| crystal | symmetry | functional | remark | formation energy [eV/atom] |
|---|---|---|---|---|
| HfMoN$_{2}$ (hafnium molybdenum nitride) | P-6, No. 174 | rSCAN | doubtful: it includes the strain energy of another functional's geometry | -1.26 |